Calculated properties

Task: estimate the MACE-MPA-0 (machine-learned potential) result for Nb3CN2 [Amm2] (remark: without LO-TO splitting).
Answer: highest-frequency Γ mode without LO–TO splitting 590 cm⁻¹

Q: What does r²SCAN+D3(BJ) give for Bi3S3O2 [I4/mmm] (+1.5% uniaxial strain along [100]) (remark: without LO-TO splitting)?
A: The highest-frequency Γ mode without LO–TO splitting is 530 cm⁻¹.